Relaxed structures from a DFT study of these cases:
- bulk polar (Pca21) HfO2; stress-free
- bulk hcp Ru; stress-free
- a shorted capacitor of polar (Pca21) HfO2 (111) between Ru(0001) electrodes; 6 cation planes thick, hcp Ru strained to fit the film, abrupt single-domain model

They can include metastable forms, forms that only their symmetry keeps from distorting, and reference structures, such as a clean host or a free molecule. Many lattices were held, and may come from another functional. Learned potentials proposed many of the starting structures, and made any amorphous part.

A periodic stack of film and electrode (24 Hf, 2 N, 48 O and 42 Ru atoms), relaxed in r2SCAN+rVV10 with its third lattice vector free:
116
Lattice="-3.4706 6.1986 0 -7.2375 0 0 -1.608 2.4545 30.9763" pbc="T T T"
Hf -8.893 3.217 0.14
O -3.483 1.985 0.466
O -6.885 2.929 0.937
O -8.989 5.38 0.911
O -0.638 0.426 1.684
O -4.548 3.756 1.874
O -6.78 6.193 2.035
O -1.829 3.208 2.245
O -5.446 1.171 2.747
Hf -3.53 2.041 2.726
Hf -7.247 2.099 2.857
Hf -8.612 5.265 2.962
Hf -5.123 5.33 3.054
O -6.889 4.094 3.459
O -1.745 1.216 3.78
O -3.185 5.083 3.843
O -4.087 2.557 4.596
O -8.009 5.836 4.892
O -6.798 2.108 5.01
O -5.302 5.319 5.183
O -8.921 3.288 5.631
Hf -6.978 4.132 5.69
Hf -3.485 4.211 5.795
Hf -1.379 1.176 5.875
Hf -5.123 1.252 5.983
O -10.363 6.203 6.389
O -5.197 3.328 6.719
O -3.181 1.015 6.783
O -7.555 4.653 7.554
O -8.006 1.759 7.811
O -3.025 4.212 7.939
O -5.303 1.231 8.112
O -5.154 5.399 8.553
Hf -10.454 6.246 8.621
Hf -6.962 6.316 8.728
Hf -4.843 3.289 8.81
Hf -8.592 3.361 8.926
O -3.124 2.111 9.329
O -6.643 3.141 9.733
O -8.68 5.437 9.665
O -11.05 6.791 10.471
O -4.213 3.893 10.725
O -6.499 6.297 10.863
O -8.766 3.346 11.056
O -5.154 1.311 11.439
Hf -3.221 2.146 11.535
Hf -6.936 2.234 11.657
Hf -8.309 5.377 11.76
Hf -4.827 5.466 11.855
O -6.551 4.218 12.307
O -1.442 1.354 12.584
O -10.131 5.351 12.674
O -3.871 2.78 13.323
O -7.597 6.114 13.586
O -6.448 2.188 13.835
O -4.999 5.475 14.022
O -8.571 3.616 14.103
Hf -6.7 4.322 14.512
Hf -3.183 4.308 14.538
Hf -0.983 1.329 14.599
Hf -4.754 1.352 14.828
O -10.096 6.287 15.337
O -2.773 1.69 15.425
O -4.852 3.438 15.553
N -7.37 5.487 16.252
N -7.805 2.646 16.419
Ru -1.926 1.577 17.461
Ru -8.455 4.244 17.47
Ru -10.511 5.97 17.488
Ru -6.349 2.4 17.631
Ru -3.991 3.358 17.562
Ru -5.884 5.149 17.595
Ru -7.927 6.896 17.615
Ru -3.387 1.858 19.621
Ru -8.033 2.73 19.631
Ru -2.789 4.499 19.561
Ru -4.811 6.309 19.587
Ru -9.473 7.122 19.635
Ru -5.397 3.638 19.66
Ru -7.439 5.372 19.688
Ru -6.479 2.441 21.739
Ru -3.853 3.338 21.734
Ru -8.514 4.21 21.736
Ru -7.918 6.879 21.734
Ru -5.309 7.756 21.74
Ru -5.875 5.118 21.752
Ru -10.54 5.977 21.765
Ru -8.028 2.716 23.883
Ru -5.396 3.607 23.861
Ru -2.824 4.491 23.876
Ru -7.439 5.38 23.868
Ru -4.835 6.278 23.883
Ru -9.464 7.139 23.872
Ru -6.854 8.041 23.888
Ru -6.456 2.439 25.959
Ru -3.88 3.309 26.028
Ru -8.504 4.211 25.956
Ru -5.897 5.094 25.963
Ru -10.548 5.963 26.018
Ru -7.891 6.853 25.996
Ru -5.319 7.751 26.044
Ru -7.927 2.802 28.008
Ru -5.408 3.583 28
Ru -2.799 4.436 28.031
Ru -7.411 5.371 27.978
Ru -9.439 7.124 27.972
Ru -4.879 6.254 28.083
Ru -6.924 8.004 28.115
O -9.411 6.913 29.939
O -7.188 3.543 30.137
O -2.671 4.07 30.075
O -4.891 6.619 30.199
O -7.059 7.761 30.537
Hf -5.118 8.624 30.812
Hf -6.751 5.636 30.874
Hf -8.917 8.638 30.914

A periodic stack of film and electrode (24 Hf, 2 N, 48 O and 42 Ru atoms), relaxed in r2SCAN+rVV10 with its third lattice vector free:
116
Lattice="-3.4706 6.1986 0 -7.2375 0 0 2.3646 -1.8436 31.0812" pbc="T T T"
Hf -8.933 3.244 0.029
O -3.424 2.019 0.507
O -8.963 5.336 0.819
O -7.018 3.048 0.871
O -0.638 0.456 1.66
O -4.63 3.732 1.965
O -3.38 0.057 2.074
O -1.889 3.255 2.204
O -5.506 1.213 2.696
Hf -3.548 2.072 2.73
Hf -7.295 2.163 2.808
Hf -8.67 5.303 2.903
Hf -5.175 5.38 3.015
O -6.959 4.142 3.442
O -1.753 1.272 3.76
O -3.232 5.116 3.83
O -4.113 2.566 4.614
O -8.082 5.869 4.876
O -6.839 2.158 4.993
O -5.357 5.365 5.145
O -1.733 3.325 5.645
Hf -7.031 4.18 5.655
Hf -1.425 1.221 5.848
Hf -3.534 4.256 5.758
Hf -5.169 1.292 5.957
O -6.956 0.05 6.382
O -5.244 3.384 6.703
O -3.225 1.034 6.774
O -7.595 4.686 7.545
O -0.83 1.79 7.813
O -3.072 4.261 7.929
O -5.353 1.275 8.094
Hf 0.206 0.087 8.597
O -5.202 5.442 8.556
Hf -3.535 0.16 8.7
Hf -4.896 3.336 8.781
Hf -8.636 3.408 8.894
O -3.181 2.156 9.318
O -6.691 3.158 9.722
O -8.721 5.489 9.652
O -0.377 0.605 10.483
O -4.274 3.935 10.71
O -3.069 0.143 10.867
O -1.572 3.393 11.045
O -5.2 1.337 11.502
Hf -3.261 2.197 11.504
Hf -7.011 2.258 11.63
Hf -8.346 5.43 11.734
Hf -1.387 -0.698 11.859
O -6.609 4.251 12.298
O -1.515 1.401 12.596
O -2.914 5.335 12.681
O -3.92 2.849 13.282
O -4.203 -0.164 13.663
O -6.593 2.237 13.778
O -1.561 -0.659 14.054
O -1.394 3.543 14.394
Hf -6.727 4.296 14.483
Hf -3.256 4.334 14.579
Hf -1.085 1.35 14.66
Hf -4.89 1.412 14.698
O -6.547 0.167 15.237
O -2.969 1.636 15.357
O -5.017 3.434 15.405
Ru -5.935 0.41 17.318
Ru -3.157 1.363 17.388
Ru -0.626 2.301 17.442
Ru -5.265 3.196 17.429
Ru -7.315 4.896 17.416
Ru -1.208 -0.415 17.459
Ru -2.602 4.034 17.488
Ru -4.79 1.64 19.421
Ru -5.355 -1.001 19.488
Ru -2.763 -0.133 19.47
Ru -0.145 0.775 19.462
Ru -2.165 2.52 19.497
Ru -6.818 3.435 19.488
Ru -4.187 4.302 19.493
Ru -1.217 -0.408 21.572
Ru -5.836 0.487 21.574
Ru -3.255 1.351 21.567
Ru -0.619 2.243 21.594
Ru -5.265 3.113 21.583
Ru -2.654 4.009 21.596
Ru -7.281 4.903 21.596
Ru -5.358 -1.029 23.699
Ru -2.766 -0.137 23.721
Ru -0.15 0.74 23.703
Ru -4.785 1.626 23.734
Ru -2.185 2.514 23.717
Ru -6.824 3.414 23.72
Ru -4.207 4.294 23.698
Ru -1.233 -0.411 25.828
Ru -5.838 0.464 25.822
Ru -0.635 2.224 25.834
Ru -5.29 3.109 25.807
Ru -2.619 3.995 25.837
Ru -3.826 -1.294 25.897
Ru -3.231 1.332 25.857
Ru -4.156 4.218 27.803
Ru -0.095 0.744 27.881
Ru -4.91 1.728 27.908
Ru -2.069 2.647 27.933
Ru -6.831 3.355 27.878
Ru -5.397 -1.036 27.951
Ru -2.824 -0.188 28.076
N -3.286 1.532 28.93
N -1.107 -0.559 28.975
O -5.704 2.756 29.675
O 1.346 -0.235 29.984
O -1.045 2.36 30.314
O -3.26 -0.645 30.422
O -3.204 3.477 30.894
Hf -1.194 4.352 30.873
Hf -1.498 -1.778 30.99
Hf -2.802 1.364 31.067
